Computed values

Calculations on a sheet of Pt2SSe2Te with DFT-LDA (remark: doubtful) yield an electron affinity of 5.2 eV.
With PET-OMat-S (machine-learned potential), we obtain for an Ag substitutional on Cu (AgCu) in tetra-auricupride (AuCu) (substitution level 1/16) an energy of substitution of 0.2 eV.
With r2SCAN+SOC, we obtain for the (110) facet of zinc-blende BiTl (14.5 Å thick) (remark: doubtful: it includes the strain energy of another functional's geometry) a specific surface energy of 0.2 J m-2.
When SnO (P4/nmm) is measured, the ionisation energy is 4.65 eV (film, p-type, measured in air, photoelectron spectroscopy in air). With vdW-DF-cx, we obtain for a sheet of α-SnO in P4/nmm (3 layers) an IP of 4.2 eV.
When Zr (P63/mmc) is measured, the work function is 4.05 eV (thermionic). Calculations on the (001) facet of face-centered cubic Zr (4.5 Å thick) with DFT (PBE) yield a workfunction of 4.0 eV.
Calculations on the (11-20) facet of BiLi2NbO6 in R-3 (10.5 Å thick) with AM05 yield an IP of 7.1 eV.
Calculations on a neutral Na vacancy in Na2LiRh3O6 in C2/m (36-atom cell) with r2SCAN+D3(BJ) yield a total magnetic moment per cell of 1 μB and a highest spin magnetic moment among all atomic sites of 0.084 μB.
With r2SCAN meta-GGA, we obtain for a neutral interstitial H atom (H_i) in CNNb2 in Pmm2 (supercell of 32 atoms) a D(E) averaged from about 0.4 eV below to about 0.4 eV above EF of 0.455 states/eV per atom.